transition state of the gas-phase reaction MoH2Cp2 + HOSiH2OSiH2OH → MoH(OSiH2OSiH2OH)Cp2 + H2, singlet path; second reactant: a molecular model of a pair of neighbouring silanols; surface modeled: silica / ωB97X-D3(BJ) / imaginary-mode wavenumber (magnitude): 571 cm⁻¹ / length of the additional Mo-H bond between the two reactants: 2.41 Å / Mayer bond order (MBO) of the additional Mo–H bond linking the reactants: 0.17 / overall charge on the first reactant's atoms by Hirshfeld (stockholder) partitioning: 0.63 e
Ru(0001), with a quarter layer of O in hcp hollows (2×2), O atom (bonded to N) of intact adsorbed NO, coverage 0.99 per nm² / RPBE ΔSCF on r²SCAN+rVV10 geometries / O 1s BE (vs. E_F, one-point calibration to experiment): 532.22 eV
OH adsorbed on hydroxylated monoclinic HfO2(-111), with 2.3 terminal OH and 2.3 bridging OH per nm², associative (non-dissociative) adsorption at 0.76 nm⁻² / RPBE-D3//r²SCAN+rVV10 (remark: not checked against measurements) / E_ads (negative for stable adsorption): -1.40 eV
4-atom Al nucleus on Al(111) (homoepitaxy), prior to any reaction with the substrate / RPBE (remark: the same calculation in r2SCAN+rVV10 missed its lab check) / energy of the heaped or upright form less the flat-lying form: 0.38 eV